Formula  Case  Theory  Remark  E_seg (best site, relative to the matching site in bulk RuAl, negative if bound) [eV]
Σ3 (111)[1-10] symmetric tilt grain boundary of CsCl-structured RuAl with substitutional Ti on Al sites  solute coverage of 1.62 nm⁻²  DFT (PBEsol)  not checked against measurements; the solute's site lies off the boundary plane  0.25